{"formula": "LaNiGe3", "sg": "I4mm", "case": "element: Ni", "xc": "r²SCAN, with a core hole", "average Ni 2p3/2 binding energy (core-hole method) [eV]": 853.08, "span of 2p3/2 XPS binding energies over all nickel sites [eV]": 0.00}